DFT results

HSE06 on r2SCAN geometries predicts that an O atom (bonded to 2 In and 1 Ga; 3.38 Å from the defect) at an O vacancy holding one H (charge -1; as H on metal; the missing O was bonded to 3 In; nearest metals In at 1.6 Å, In at 2.1 Å, Ga at 3.1 Å, In at 3.5 Å and In at 3.6 Å) in a-InGaO (In:Ga = 1:1) (remark: such values missed their lab check; a learned potential made the glass; it may ionize in a larger cell; metals trap two of the electrons, and in HSE06 such forms are almost never as stable as charge +1) has a quadrupole coupling C_Q of ¹⁷O of 4.65 MHz.

r2SCAN + spin-orbit coupling predicts that Ca4Rh3H12 (Im-3m, no. 229) (r2SCAN-relaxed structure) has a mean Fermi velocity of 8.57 ×10⁵ m/s.